formula, symmetry, method, "absorption cross section per particle volume (C_abs/V) for a small sphere immersed in water, 400 to 700 nm [μm²/μm³]", "absorption cross section per particle volume (C_abs/V) for a small sphere immersed in water, 700 to 1350 nm [μm²/μm³]"
tetragonal CaCuMg6O8, P4/mmm, r2SCAN+U, 1.7, 4.8
HfTa3C2, P-3m1, r2SCAN meta-GGA, 13, 5.5
CaMn2C2, Fddd, r2SCAN meta-GGA, 15, 5.6
rhombohedral IrBi4, R-3m, r2SCAN+rVV10, 10, 3.8
tetragonal Ta2NbRh3, P4/mmm, r2SCAN meta-GGA, 10, 5.8
Sr3NiC4, C2/m, r2SCAN meta-GGA, 19, 13
monoclinic Mg2TiPd8, C2/m, r2SCAN meta-GGA, 12, 3.5
tetragonal BaMg2InSi, I4mm, r2SCAN meta-GGA, 16, 6.2
orthorhombic NbNiRuRh, Pmmm, r2SCAN meta-GGA, 7.3, 2.7
monoclinic CoVSe4, Cm, r2SCAN+rVV10, 11, 3.7
Sc6Ge2SiTe3, C2/m, r2SCAN meta-GGA, 14, 4.7
orthorhombic In5SnBi2, Pbam, r2SCAN+rVV10, 6.1, 1.5
tetragonal TiIr2Pd, P4/mmm, r2SCAN meta-GGA, 6.0, 2.9
monoclinic TaNb4Se2S2, C2/m, r2SCAN meta-GGA, 15, 5.9
orthorhombic Ti2Sb, Pnma, r2SCAN meta-GGA, 17, 5.3
tetragonal V2MoSn, P4/mmm, r2SCAN meta-GGA, 8.8, 3.9
Ba2PdAu6Si, R-3m, r2SCAN meta-GGA, 24, 7.3
monoclinic La6Rh2Sn, C2/m, r2SCAN meta-GGA, 16, 5.2
cubic Ag3TiTe4, P-43m, r2SCAN+rVV10, 10, 5.1
Sc4NS, C2/m, r2SCAN meta-GGA, 26, 6.9
La2Ni4AlP3, P-4m2, r2SCAN meta-GGA, 16, 8.3
MgPtAuZn, F-43m, r2SCAN meta-GGA, 23, 1.5
tetragonal Pt2CuB2, I4/mmm, r2SCAN meta-GGA, 12, 6.4
tetragonal FeIr2Pt, I-4m2, r2SCAN meta-GGA, 7.4, 2.8
Ca2FeRuB2, P-4m2, r2SCAN+rVV10, 24, 8.8
GdCu5, F-43m, r2SCAN meta-GGA, 18, 7.1
monoclinic Y3Au2Ga4, C2/m, r2SCAN meta-GGA, 17, 4.3
CuV2S4, Fd-3m, r2SCAN meta-GGA, 12, 6.9
orthorhombic HfZr2N, Cmc21, r2SCAN meta-GGA, 16, 5.0
monoclinic TiW, P21/m, r2SCAN meta-GGA, 13, 5.1
hexagonal DyAuIn, P-62m, r2SCAN meta-GGA, 15, 3.6
orthorhombic Sc3RhIn2AlGe2, Amm2, r2SCAN meta-GGA, 10, 3.9